Computed values

Calculations on the gas-phase dissociation TiCl4(PH3)⁻ (in loosely held pieces) → TiCl4⁻ + PH3 with ωB97M-V//ωB97X-D3(BJ) (remark: not checked against measurements; unsure, as CCSD(T) disagrees) yield a dissociation energy D_0 of 0.13 eV.

With ωB97M-V//ωB97X-D3(BJ), we obtain for the gas-phase dissociation TeCl(NEt2)⁺ → TeCl⁺ + NEt2 (remark: not checked against measurements; the ion is at best metastable) a dissociation energy D_0 of 3.13 eV.

With ωB97M-V//ωB97X-D3(BJ), we obtain for the gas-phase dissociation LaCl2(OSiMe3)⁻ → LaCl2⁻ + OSiMe3 (remark: not checked against measurements) a dissociation energy D_0 of 5.60 eV.

Calculations on the gas-phase dissociation Te(OH)(OtBu)⁺ → Te(OtBu)⁺ + OH with ωB97M-V//ωB97X-D3(BJ) (remark: not checked against measurements) yield a dissociation energy D_0 of 2.97 eV.

With ωB97M-V//ωB97X-D3(BJ), we obtain for the gas-phase dissociation WO2(OtBu)2⁺ → WO(OtBu)2 + O⁺ (remark: not checked against measurements) a dissociation energy D_0 of 10.98 eV.

With ωB97M-V//ωB97X-D3(BJ), we obtain for the gas-phase dissociation MoO2Cl2(thf)⁺ (in loosely held pieces) → MoO2Cl2⁺ + THF (thf: tetrahydrofuran) (remark: not checked against measurements) a dissociation energy D_0 of 2.88 eV.

With ωB97M-V//ωB97X-D3(BJ), we obtain for the gas-phase dissociation SiCl3(hfac)⁺ → SiCl3⁺ + hfac (hfac: hexafluoroacetylacetonato) (remark: not checked against measurements) a dissociation energy D_0 of 1.94 eV.

With ωB97M-V//ωB97X-D3(BJ), we obtain for the gas-phase dissociation AlH(SMe)⁺ → AlH + SMe⁺ (rearranged) (remark: not checked against measurements) a dissociation energy D_0 of 3.30 eV.